First-principles data

Formula  Symmetry  Case  Method  Remark  Result
SiC  P63mc  C on Si's site at the single Shockley stacking fault (4,2) on (0001), 6H polytype, Zhdanov numbers counted towards the Si face, charge 0  HSE06 on r2SCAN geometries  not checked against measurements  segregation energy at the site closest to the fault plane (negative = bound) 0.030 eV; ΔE<sub>seg</sub> (most favorable site near the fault, negative = segregation favored) 0.009 eV
cubic Ru  Fm-3m  substitutional Ir on the Ru site at the (111) intrinsic stacking fault  RPBE on rescaled r2SCAN geometries (VASP)  not checked against measurements  segregation energy at the site closest to the fault plane (negative = bound) 0.167 eV; ΔE<sub>seg</sub> (most favorable site near the fault, negative = segregation favored) -0.002 eV
Sb in place of one Co atom 0.9 Å below the Co/Si-terminated CoSi(100) surface  -  Sb relaxes off the site  r2SCAN+rVV10 on rescaled rev-vdW-DF2 geometries  the same calculation in rev-vdW-DF2 missed its lab check on pure metals; the slab may have a lower magnetic state; reference state: metastable, as a structure with a displaced host atom lies over 1 eV lower  E<sub>segr</sub> from a like site at 4.3 Å depth to this site (negative if exothermic) -5.95 eV
Cu  Fm-3m  Be on Cu's site at the top of the slip by 1/6[11-2] on (111)  r2SCAN  not checked against measurements  segregation energy at the site closest to the fault plane (negative = bound) -0.018 eV; Δγ per 1% of sites (dilute random solution estimate) -1.7 mJ/m²
cubic Rh  Fm-3m  Bi replacing Rh at the peak of the γ-surface path for a 1/6[11-2] displacement on (111)  PBEsol on r2SCAN geometries  not checked against measurements  segregation energy at the site closest to the fault plane (negative = bound) -0.296 eV
Al occupying a single Ni vacancy 1.4 Å below the NiAl(100) surface with Al termination  -  -  r2SCAN+rVV10 on rescaled rev-vdW-DF2 geometries  the same calculation in rev-vdW-DF2 missed its lab check on pure metals  E<sub>segr</sub> from a like site at 4.3 Å depth to this site (negative if exothermic) -0.01 eV
GaN  F-43m  As on N's site at the intrinsic stacking fault on (111), charge 0  PBEsol on r2SCAN geometries  not checked against measurements  segregation energy at the site closest to the fault plane (negative = bound) 0.074 eV; ΔE<sub>seg</sub> (most favorable site near the fault, negative = segregation favored) -0.011 eV
one silicon atom incorporated in delta-phase Ni<sub>2</sub>Si at the nickel lattice site 0.7 Å below the (100) surface terminated by nickel  -  b < a < c setting  rev-vdW-DF2  this method missed its lab check on pure metals; reference state: run without spin, though it may be magnetic; reference state: a host atom moved far off its site  E<sub>segr</sub> from a like site at 3.8 Å depth to this site (negative if exothermic) -0.37 eV
cubic Si  Fd-3m  interstitial copper at an intrinsic stacking fault on the (111) plane, net charge +1 e  HSE06 on r2SCAN geometries (VASP)  not checked against measurements  E<sub>seg</sub> at the most favorable fault site, negative for attraction to the fault 0.040 eV